Calculated properties

Formula; Case; Method; Remark; Result
COH_ads on iridium (100); -; optB88-vdW//rev-vdW-DF2; the same calculation in rev-vdW-DF2 missed its lab check; formation energy (against CH4(g), H2O(g) and H2(g)) 0.79 eV
C2H5 adsorbed on Ru(0001) precovered with 2.0 CH2CHCHCH2 per nm²; 1.02 nm² cell; rev-vdW-DF2; this method missed its lab check on clean surfaces; "formation energy (against CH4(g) and H2(g)) 0.89 eV; change in adsorption energy from the clean surface (positive if weaker) 0.15 eV"
CC(O)O_ads on rhodium (100); -; RPBE//rev-vdW-DF2; the same calculation in rev-vdW-DF2 missed its lab check; formation energy (against CH4(g), H2O(g) and H2(g)) 4.05 eV
PF3-precovered Mo(110) (3.6 PF3 per nm²) with adsorbed OH; lateral cell area: 1.12 nm²; optB88-vdW//rev-vdW-DF2; the same calculation in rev-vdW-DF2 missed its lab check on clean surfaces; "formation energy (against H2O(g) and H2(g)) -1.64 eV; change in adsorption energy from the clean surface (positive if weaker) -0.17 eV"
CH3N adsorbed on Al/Cu-terminated θ-CuAl2 (101) slab; -; rev-vdW-DF2; this method missed its lab check; formation energy (against CH4(g), NH3(g) and H2(g)) 0.24 eV
SiH2Cl adsorbed on the silicon-terminated (112) face of tetragonal WSi2 already covered with 18.5 tungsten atoms per square nanometer; lateral cell area: 1.24 nm²; RPBE//rev-vdW-DF2; "the same calculation in rev-vdW-DF2 missed its lab check on clean surfaces; an adsorbed state may be short-lived; the layer is metastable"; "formation energy (against SiH4(g), HCl(g) and H2(g)) -3.09 eV; change in adsorption energy from the clean surface (positive if weaker) -1.89 eV"
cyclo[CCHCHCHCHCH] adsorbed on Ru/Si-terminated CsCl-type RuSi(110) precovered with 12.3 Si per nm²; lateral cell area: 0.97 nm²; RPBE//rev-vdW-DF2; "the same calculation in rev-vdW-DF2 missed its lab check on clean surfaces; the surface itself rearranges"; "formation energy (against CH4(g) and H2(g)) 7.71 eV; change in adsorption energy from the clean surface (positive if weaker) -0.44 eV"
SiH2I* on Ni/Si-terminated NiSi(111) precovered with 8.6 CO/nm²; lateral cell area: 1.16 nm²; optB88-vdW//rev-vdW-DF2; "the same calculation in rev-vdW-DF2 missed its lab check on clean surfaces; the surface itself rearranges; the layer rearranges into a higher form than its reference, and a lower one may exist"; "formation energy (against SiH4(g), HI(g) and H2(g)) -1.11 eV; change in adsorption energy from the clean surface (positive if weaker) 0.78 eV"